Calculated properties

Nb$_{3}$Al (Pm$\bar{3}$n), unsupported (100) film with a thickness of 1.24 nm, made, slab of 9 atomic layers ending in aluminum/niobium planes on both sides by r²SCAN (remark: not checked against measurements; magnetic here, unlike the bulk, perhaps spuriously) → per-atom excess energy E$_{exc}$ vs. bulk (0 K, extra atoms vs. Al metal) 0.350 eV atom⁻¹, surface energy per nominal area at 0 K (excess atoms referenced to Al metal) 1.97 J m⁻²
Os$_{2}$Al$_{3}$ (I4/mmm), freestanding [100]-oriented nanowire, 0.63 nm in diameter,, wire stoichiometry Al$_{4}$Os$_{3}$, 7 atoms in the 1D unit cell by PBEsol on rescaled r²SCAN geometries (remark: not checked against measurements) → per-atom excess energy E$_{exc}$ vs. bulk (0 K, extra atoms vs. Os metal) 1.669 eV atom⁻¹, surface energy per nominal area at 0 K (excess atoms referenced to Os metal) 3.07 J m⁻²
CoSi (P2$_{1}$3), unsupported (111) film with a thickness of 1.77 nm, made, 28-atomic-layer slab, asymmetrically terminated, top ending in Co and truncated 0.71 Å above the next Si layer by RPBE on rescaled r²SCAN geometries (remark: not checked against measurements) → energy ΔE above the bulk crystalline phase (T = 0 K) 0.161 eV atom⁻¹, (E − E$_{bulk}$)/A at 0 K (A the nominal surface area) 2.10 J m⁻²
W2N (I41/amd), free-standing 0.64 nm thick (100) film, 3 atomic layers by r²SCAN (remark: not checked against measurements) → energy ΔE above the bulk crystalline phase (T = 0 K) 0.503 eV atom⁻¹, (E − E$_{bulk}$)/A at 0 K (A the nominal surface area) 2.15 J m⁻²
Ta$_{2}$N (P$\bar{3}$m1), unsupported (10$\bar{1}$0) film with a thickness of 1.78 nm, made, 20-layer slab, Ta-terminated on both sides, outermost Ta–Ta interlayer spacing 0.89 Å before relaxation by RPBE on rescaled r²SCAN geometries (remark: not checked against measurements) → per-atom excess energy E$_{exc}$ vs. bulk (0 K, extra atoms vs. Ta metal) 0.234 eV atom⁻¹, surface energy per nominal area at 0 K (excess atoms referenced to Ta metal) 2.45 J m⁻²
Pt$_{2}$Si (I4/mmm), freestanding [110]-oriented nanowire, 0.8 nm in diameter,, wire stoichiometry Pt$_{12}$Si$_{6}$, 18 atoms in the 1D unit cell by r²SCAN (remark: not checked against measurements) → energy ΔE above the bulk crystalline phase (T = 0 K) 0.869 eV atom⁻¹, (E − E$_{bulk}$)/A at 0 K (A the nominal surface area) 1.79 J m⁻²
OsSi (Pm-3m), free-standing 1.52 nm diameter [100] nanowire, 42 atoms per repeat, as Os21Si21 by PBEsol on rescaled r²SCAN geometries (remark: not checked against measurements) → energy ΔE above the bulk crystalline phase (T = 0 K) 0.577 eV atom⁻¹, (E − E$_{bulk}$)/A at 0 K (A the nominal surface area) 2.77 J m⁻²
TiSi (Pnma), freestanding [010]-oriented nanowire, 1.36 nm in diameter,, wire stoichiometry Ti$_{18}$Si$_{18}$, 36 atoms in the 1D unit cell by RPBE on rescaled r²SCAN geometries (remark: not checked against measurements) → energy ΔE above the bulk crystalline phase (T = 0 K) 0.559 eV atom⁻¹, (E − E$_{bulk}$)/A at 0 K (A the nominal surface area) 2.03 J m⁻²
NbAs (I4$_{1}$md), unsupported (001) film with a thickness of 2.95 nm, made, asymmetric slab of 20 atomic layers, Nb-terminated top surface by PBEsol on rescaled r²SCAN geometries (remark: not checked against measurements) → energy ΔE above the bulk crystalline phase (T = 0 K) 0.162 eV atom⁻¹, (E − E$_{bulk}$)/A at 0 K (A the nominal surface area) 2.19 J m⁻²
TaSi$_{2}$ (P6$_{2}$22), freestanding [0001]-oriented nanowire, 0.47 nm in diameter,, wire stoichiometry Ta$_{3}$Si$_{5}$, 8 atoms in the 1D unit cell by PBEsol on rescaled r²SCAN geometries (remark: not checked against measurements) → per-atom excess energy E$_{exc}$ vs. bulk (0 K, extra atoms vs. Ta metal) 1.895 eV atom⁻¹, surface energy per nominal area at 0 K (excess atoms referenced to Ta metal) 2.50 J m⁻²
PdSi (Pnma), freestanding [100]-oriented nanowire, 0.64 nm in diameter,, wire stoichiometry Pd$_{6}$Si$_{6}$, 12 atoms in the 1D unit cell by RPBE on rescaled r²SCAN geometries (remark: not checked against measurements) → energy ΔE above the bulk crystalline phase (T = 0 K) 0.628 eV atom⁻¹, (E − E$_{bulk}$)/A at 0 K (A the nominal surface area) 1.06 J m⁻²
Ta2Si (I4/mcm), free-standing 0.98 nm diameter [001] nanowire, 24 atoms per repeat, as Ta16Si8 by PBEsol on rescaled r²SCAN geometries (remark: not checked against measurements; partly reconstructed from the ideal cut) → energy ΔE above the bulk crystalline phase (T = 0 K) 1.258 eV atom⁻¹, (E − E$_{bulk}$)/A at 0 K (A the nominal surface area) 3.12 J m⁻²
PtSi (Pnma), freestanding [100]-oriented nanowire, 1.17 nm in diameter,, wire stoichiometry Pt$_{20}$Si$_{20}$, 40 atoms in the 1D unit cell by RPBE on rescaled r²SCAN geometries (remark: not checked against measurements; partly reconstructed from the ideal cut) → energy ΔE above the bulk crystalline phase (T = 0 K) 0.369 eV atom⁻¹, (E − E$_{bulk}$)/A at 0 K (A the nominal surface area) 1.12 J m⁻²
OsAl (Pm-3m), free-standing 1.47 nm diameter [100] nanowire, 38 atoms per repeat, as Al19Os19 by RPBE on rescaled r²SCAN geometries (remark: not checked against measurements) → energy ΔE above the bulk crystalline phase (T = 0 K) 0.575 eV atom⁻¹, (E − E$_{bulk}$)/A at 0 K (A the nominal surface area) 2.46 J m⁻²
TaC (Fm$\bar{3}$m), freestanding [110]-oriented nanowire, 1.04 nm in diameter,, wire stoichiometry Ta$_{12}$C$_{12}$, 24 atoms in the 1D unit cell by r²SCAN (remark: not checked against measurements) → energy ΔE above the bulk crystalline phase (T = 0 K) 0.893 eV atom⁻¹, (E − E$_{bulk}$)/A at 0 K (A the nominal surface area) 3.33 J m⁻²
Al3Hf (I4/mmm), free-standing 1.88 nm thick (112) film, D022 structure, 8 atomic layers by r²SCAN (remark: not checked against measurements) → energy ΔE above the bulk crystalline phase (T = 0 K) 0.185 eV atom⁻¹, (E − E$_{bulk}$)/A at 0 K (A the nominal surface area) 1.64 J m⁻²